Calculated properties

Task: estimate the ωB97M-V//ωB97X-D3(BJ) result for the gas-phase ion-pair formation e⁻ + Hf(NMe2)2 → Hf(NMe2)⁺ + NMe2⁻ + e⁻ (remark: not checked against measurements).
Answer: thermodynamic threshold (T = 0 K) 9.32 eV

Task: estimate the r2SCAN+rVV10//rev-vdW-DF2 result for the elementary step CH₃OH* → CH₃O* + H* on CH₂CHCH₂-covered Mo(110) with 2.7 preadsorbed CH₂CHCH₂ per nm² (supercell area of 1.12 nm²) (remark: not checked against measurements).
Answer: reaction energy relative to isolated adsorbed species, without coadsorbate interactions -1.72 eV

Task: estimate the rev-vdW-DF2 result for BO/Ru(10-15).
Answer: net adsorbate charge (Bader partitioning of the electron density) -0.48 e, adsorption-induced work function shift Δφ for a surface area of 1.35 nm² per adsorbate 0.11 eV and highest harmonic vibrational frequency of the adsorbate 1152 cm^-1

Task: estimate the RPBE + defect scattering theory result for vanadium on the aluminum site in copper dialuminide (#140) (remark: not checked against measurements; it's magnetic in only some functionals).
Answer: Tr(Δρ0)/(3c) (c → 0) 12.4 μΩ cm per at.%

Task: estimate the RPBE//rev-vdW-DF2 result for adsorbed Al(Me-amd)I2 on Al₃Sc(111) with Al/Sc termination (Me-amd: N,N'-dimethylacetamidinate) (remark: the same calculation in rev-vdW-DF2 missed its lab check; an adsorbate has partly split; some starts fell apart, so it may be short-lived).
Answer: ΔE_ads (negative for stable adsorption) -0.31 eV and E_form (ref. Al(s), CH₄(g), NH₃(g), HI(g), H₂(g)) 1.90 eV

Task: estimate the ωB97X-D3(BJ) result for gaseous HfF4(PH3) (name: tetrafluoro(phosphine)hafnium).
Answer: zero-point energy EZP 0.950 eV

Q: What does r2SCAN ΔSCF on r2SCAN+rVV10 geometries give for an N atom (in C5H15N2Si; bonded to 2 C and Si; one of 2 alike) of the adsorbed product of the step N-H* + SiMe2(NMe2)2 → N-SiMe(NMe2)2* + CH4 on β-Si₃N₄ (0001) with surface densities of 6.0 nm⁻² for NH₂ and 6.0 nm⁻² for NH (adsorption density 0.67 nm⁻²) (remark: its lab check passed, but had no case like this; the product may have lower forms)?
A: The N 1s binding energy (referenced to the vacuum level of the adsorbate-free surface, calibrated to one measured line) is 402.49 eV, the nitrogen 1s core-electron binding energy shift (ΔCEBE) from the same level in the substrate is 2.07 eV, the initial-state contribution to the N 1s core-level shift relative to the substrate peak is 1.21 eV and the final-state (screening) contribution to the N 1s binding energy shift from the substrate line is 0.86 eV.

Q: What does PBEsol on r2SCAN geometries give for substitutional Co on the W site at a stacking fault on the (110) plane in tungsten disilicide (#139) (R = 1/4[1-11]) (remark: not checked against measurements; the guest's magnetic state differs between sites; this method finds another magnetic state)?
A: The ΔE_seg (site adjacent to the fault plane, nearest position, negative = segregation favored) is 0.075 eV and the minimum segregation energy among sites near the fault, negative if attractive is -0.331 eV.

Q: What does HSE06 ΔSCF on r2SCAN+rVV10 geometries give for a C atom (in C4H10Ga; bonded to 3 H and C; one of 2 alike) of reacted GaEt3 (split into C4H10Ga (on Si) and C2H5 (on Si)) on bare Si(100) slab with p(2×2) dimer buckling (adsorption density 0.85 nm⁻²) (remark: not checked against measurements; other products may be lower)?
A: The C 1s BE shift from TEGa vapor (reference atom: C bonded to 3 H and C) is -0.86 eV.

Task: estimate the harmonic transition-state theory on optB88-vdW//rev-vdW-DF2 result for Ta(CH₃)₂(NH₃)Cl₂* → Ta(CH₃)(NH₃)Cl₂* + CH₃* on the N-terminated ε-TaN(10-11) surface (remark: the same calculation in rev-vdW-DF2 missed its lab check on barriers).
Answer: base-10 logarithm of the forward reaction rate constant in s⁻¹ at 200 °C 7.7, base-10 logarithm of the forward reaction rate constant in s⁻¹ at 300 °C 8.5, base-10 logarithm of the forward reaction rate constant in s⁻¹ at 400 °C 9.1 and log10 of the reverse rate coefficient in s⁻¹ per surface site at 300 °C, for unit coverages of the reacting species 2.5

Q: What does ωB97M-V//r2SCAN+rVV10 give for the reaction O-[C5H13O2Si]* + Ru(EtCp)(dmpd) → O-Ru(EtCp)* + [C5H13O2Si]dmpd (Ru(EtCp)(dmpd) = (2,4-dimethylpentadienyl)(ethylcyclopentadienyl)ruthenium) at a full inhibitor layer of trimethoxy(propyl)silane (bound by Si(nPr)(OMe)3 + H* → SiC5H13O2* + CH4O; 2.8 per nm²) on a-SiO₂ with an OH site density of 4.1 sites/nm² (surface cell area 1.45 nm²) (remark: not checked against measurements; a structure isn't fully relaxed; from a constrained structure, not a true saddle; one patch of a glass that a learned potential made; the slab has a lower form)?
A: The TS energy relative to separated reactants is 4.81 eV and the transition-state energy relative to the adsorbed state is 5.56 eV.

Task: estimate the HSE06 on r2SCAN geometries result for an In atom (bonded to 5 O; 3.35 Å from the defect) at interstitial H (charge -1; as H on metal; nearest metals Ga at 1.5 Å, Ga at 2.8 Å, Ga at 3.1 Å, Ga at 3.3 Å and In at 3.4 Å) in amorphous In-Ga oxide (In:Ga = 1:5) (remark: such values missed their lab check, which had only other elements; a learned potential made the glass; usually not the lowest form at this charge).
Answer: C_Q (e²qQ/h) of ¹¹⁵In -324 MHz